With r²SCAN, we obtain for Hf2Ir [I4/mcm] a ħω_p of 3.50 eV, a root-mean-square Fermi velocity of 3.23 ×10⁵ m/s, a ρλ of 14.6 ×10⁻¹⁶ Ω m², a smallest principal plasma frequency of 3.15 eV, a maximum plasma frequency of 3.67 eV and a ρ × λ (best axis) of 13.5 ×10⁻¹⁶ Ω m². With r²SCAN, we obtain for Y3Pt2Ga9 [Immm] a bulk modulus of 99 GPa.